Calculated properties

A surface Ni atom (bonded to 4 Si, and to Cl of the adsorbate; 0.2 Å above the adsorbate-free surface's top heavy atom) beside intact adsorbed SiMe2Cl2 on bare Pnma-NiSi(010) (shortest cell edge along b) (coverage 0.89 per nm²) was studied in r2SCAN+rVV10 (remark: the thin slab distorts; the surface is metastable, as it has a lower form; at best metastable, as a reacted form is lower), where its shortest bond length Ni-Si equals 2.24 Å, its longest bond length Ni-Si equals 2.36 Å and its bond length Ni-Cl (to the adsorbate) equals 2.48 Å.